* YAu2Si2 [P4/nmm]: r2SCAN meta-GGA volume 19 A^3/atom
* Ru$_{2}$MnGe [#123]: r2SCAN meta-GGA volume 13 A^3/atom
* ZnCrO(AsO$_{4}$) [#62]: r2SCAN+U volume 12 A^3/atom
* Cs$_{2}$RbAgF$_{6}$ [#225]: r2SCAN meta-GGA volume 21 A^3/atom